{"compound": "perovskite CaTiO3 with 2 In substituting for Ti and 1 O vacancy per 8 formula units", "system": "lowest-energy configuration found, zero stress, space group P1, pseudocubic axes with a ≤ b ≤ c", "method": "r²SCAN+rVV10", "remark": "not checked against measurements", "unit cell parameter a [Å]": 3.841, "length of lattice vector b [Å]": 3.872, "lattice constant c [Å]": 3.888, "V_cell/Z [Å^3]": 57.80, "mean bridging-anion bond angle between neighbouring octahedra [degrees]": 150.4, "maximum deviation from 90° of the angles between lattice vectors [degrees]": 1.3}
{"compound": "Be-Ge co-doped h-BN-like GaN (16.7% Be, 16.7% Ge of cation sites), constrained to be planar", "system": "σ = 0, single SQS configuration, Ga32Be8Ge8N48", "method": "LDA", "remark": "not checked against measurements", "a lattice parameter [Å]": 3.187, "c [Å]": 4.735}